[PW91] S (sulphur) (C2/m, no. 12), at 4.5 gigapascals (remark: doubtful: it includes the strain energy of another functional's geometry): enthalpy difference with respect to the P3221 structure = 324.0 meV atom⁻¹